* freestanding Hf0.5Zr0.5O2 membrane with (011) faces and 12 cation layers, derived from the polar oIII polymorph (Pca2_1), polar along c, Hf and Zr ordered in alternate layers, positive face with 3 adsorbed H2O minus 1 H⁺, negative face with 3 adsorbed H2O plus 1 H⁺, all per 37 Å²: one-shot HSE06 on r2SCAN+rVV10 orbitals and geometries (remark: not checked against measurements; some molecules are loosely bound and turn easily; sensitive to the arrangement of H; the k-mesh can miss a band edge) Eea relative to the bulk conduction-band edge (positively polarised face) 1.02 eV
* vacuum-separated ZrO2 (100) slab containing 6 cation planes and constructed from the nonpolar orthorhombic structure (space group Pbcn), orientation given in the axes of a 5.0 × 5.6 × 5.2 Å cell, both faces clean: HSE06 on r2SCAN+rVV10 geometries (remark: not checked against measurements; the Pbcn crystal isn't quite a minimum; it may have no barrier to the lower form; only metastable; the k-mesh can miss a band edge) bulk-referenced electron affinity (average of the two surfaces) 2.41 eV